[r²SCAN+rVV10] amorphous HfO2 with 6.7 F per nm², reaction HfCl4 → HfCl3* + Cl*, 1.19 nm² cell (remark: an unconfirmed saddle; one patch of a glass that a learned potential made; the saddle may be that of another motion; the slab has a lower form): Bader charge of the reacting F atom at the transition state = -0.79 e, Bader charge of the reacting Cl atom at the transition state = -0.69 e